Calculated properties

Compound  Symmetry  Case  Method  Remark  Result
Au4Li2Pd  No. 71  -  v2-sregTM  -  mean density of states in a window of roughly ±0.4 eV centred on E_F 0.305 states/eV per atom
InCu3Ni2Sn2  C2/m  -  OFR2  doubtful: the cells may differ in a second way, such as a distortion that only some of them made, so their differences needn't come from the stated change  mean density of states in a window of roughly ±0.4 eV centred on E_F 0.340 states/eV per atom
Co3Ga2Al  No. 123  -  BEEF-vdW  -  mean density of states in a window of roughly ±0.4 eV centred on E_F 0.580 states/eV per atom
Ti4InSbN2  No. 187  neutral V_In defect, 32-atom supercell  r2SCAN+D3(BJ)  -  mean density of states in a window of roughly ±0.4 eV centred on E_F 0.599 states/eV per atom
BaLaAu2Zn2  No. 164  -  LDA  -  mean density of states in a window of roughly ±0.4 eV centred on E_F 0.739 states/eV per atom
AgCd2GaO4  No. 121  -  PBEsol  doubtful: the average over energy may be far from the value at the Fermi level itself, and can even change the other way  mean density of states in a window of roughly ±0.4 eV centred on E_F 0.266 states/eV per atom
VMoRu  No. 129  -  HSE03  -  mean density of states in a window of roughly ±0.4 eV centred on E_F 0.550 states/eV per atom
Pd5InSb  No. 123  Zn_Pd defect (12-fold site), substituted fraction x = 1/20  PBEsol  -  mean density of states in a window of roughly ±0.4 eV centred on E_F 0.316 states/eV per atom
Y8Si3Te3Se  No. 166  neutral V_Te defect, 30-atom supercell  r2SCAN+D3(BJ)-ATM  -  mean density of states in a window of roughly ±0.4 eV centred on E_F 0.437 states/eV per atom
BaAu4Bi  No. 216  Pt_Au defect, substituted fraction x = 1/16  rev-vdW-DF2  -  mean density of states in a window of roughly ±0.4 eV centred on E_F 0.367 states/eV per atom
infinite-layer LaNiO2  -  Ba_La defect, substituted fraction x = 1/8  MVS  -  mean density of states in a window of roughly ±0.4 eV centred on E_F 0.140 states/eV per atom; spin polarisation near the Fermi level 25.16 %
RuCoNi2Si8  No. 139  -  HSE06  -  mean density of states in a window of roughly ±0.4 eV centred on E_F 0.215 states/eV per atom
theta-CuGa2  -  Si_Ga defect, 6.25% Si doping  r2SCAN  -  mean density of states in a window of roughly ±0.4 eV centred on E_F 0.251 states/eV per atom
Fe5Al3B2  No. 127  neutral V_Al defect (15-fold site), 40-atom supercell  HSE06  -  mean density of states in a window of roughly ±0.4 eV centred on E_F 0.265 states/eV per atom; spin polarisation near the Fermi level -19.86 %; max. atomic spin moment m_s 2.432 Bohr magnetons
CaMgSn  No. 129  Bi_Sn defect, substituted fraction x = 1/8  PBEsol  -  mean density of states in a window of roughly ±0.4 eV centred on E_F 0.356 states/eV per atom
Cu3Au-type Ni3In  -  Ge_In defect, 25% Ge doping  r2SCAN  -  mean density of states in a window of roughly ±0.4 eV centred on E_F 0.731 states/eV per atom; spin polarisation near the Fermi level -44.58 %; net spin magnetic moment per cell 3.013 Bohr magnetons; max. atomic spin moment m_s 0.283 Bohr magnetons
TaRh2Zn  No. 139  Hg_Zn defect, substituted fraction x = 1/8  PBEsol  -  mean density of states in a window of roughly ±0.4 eV centred on E_F 0.338 states/eV per atom
rock-salt ZrN  Fm-3m  Pt substituting for Zr, 1 in 27  r2SCAN+D3(BJ)-ATM  -  mean density of states in a window of roughly ±0.4 eV centred on E_F 0.279 states/eV per atom
MnGa2SbO8  No. 65  Zn_Ga defect, substituted fraction x = 1/4  r2SCAN  -  mean density of states in a window of roughly ±0.4 eV centred on E_F 0.378 states/eV per atom; spin polarisation near the Fermi level 69.66 %; net spin magnetic moment per cell 3.008 Bohr magnetons; max. atomic spin moment m_s 2.378 Bohr magnetons
Mg2NbRh4In  P4/mmm  Ga substituting for In, 1 in 4  r2SCAN+SOC  -  mean density of states in a window of roughly ±0.4 eV centred on E_F 0.305 states/eV per atom
BaMgSnAs2  No. 9  Ca_Ba defect, substituted fraction x = 1/6  PBEsol  -  mean density of states in a window of roughly ±0.4 eV centred on E_F 0.149 states/eV per atom
MnCo2Ni4  No. 8  -  r2SCAN  -  mean density of states in a window of roughly ±0.4 eV centred on E_F 0.974 states/eV per atom; spin polarisation near the Fermi level -66.74 %; max. atomic spin moment m_s 3.470 Bohr magnetons
CaY2Au3  No. 123  Pt_Au defect (14-fold site), substituted fraction x = 1/12  optB88-vdW  -  mean density of states in a window of roughly ±0.4 eV centred on E_F 0.615 states/eV per atom
Pd3Ag5  No. 65  -  WC  -  mean density of states in a window of roughly ±0.4 eV centred on E_F 0.445 states/eV per atom